crystal  symmetry  functional  reflectance (450 nm) [%]  reflectance (550 nm) [%]  reflectance (633 nm) [%]  reflectance (650 nm) [%]
SrIr2Al3  Cmcm, No. 63  r2SCAN  42  45  56  59
Li3Sc3SnGe2  P-62m, No. 189  r2SCAN  52  52  51  52
RuBi4  P4/nbm, No. 125  r2SCAN+rVV10  61  56  56  56
SrLa3Al8  R3m, No. 160  r2SCAN  59  61  60  60
Mg3AgZn  Pmmn, No. 59  r2SCAN  80  81  79  79
CoRh3  P63/mmc  r2SCAN  71  72  75  75
Sc4RuRh2  R-3m, No. 166  r2SCAN  43  41  53  56
W6Mo  R-3, No. 148  r2SCAN  52  56  55  55
Nb4Ir5Zn  P4/mmm, No. 123  r2SCAN  60  57  52  51
La2NiAg  P4/mmm, No. 123  r2SCAN  45  54  53  53
Ba4Pd3  R-3m, No. 166  r2SCAN  40  44  46  45
Pd5CdAs  P4/mmm, No. 123  r2SCAN  58  61  60  60
ScIr2Ga3  Cmcm, No. 63  r2SCAN  47  53  56  56
Zn4As2P  Fd-3m, No. 227  r2SCAN  37  30  27  28
ordered ScIn0.5Al0.5  I4/mmm, No. 139  r2SCAN  48  47  50  50
Y4PtSn8  Pmm2  r2SCAN  53  55  55  54
Zr5In2C3  R-3m  r2SCAN  46  50  49  49
NbCoAl  P-62m, No. 189  r2SCAN  59  57  58  59
NiCu2Au  P4/mmm, No. 123  r2SCAN  58  64  66  66
V12RuGe3  Pmmm, No. 47  r2SCAN  59  62  63  64
Ba3Rh4Ge4  I-43m, No. 217  r2SCAN  44  45  44  44
Ba2Sn6Bi  P-3m1, No. 164  r2SCAN  59  61  65  66
LaFe2Ga2B  P4/mmm  r2SCAN  44  48  49  50
SrLa3Mg4  Pmmm  r2SCAN  51  57  59  59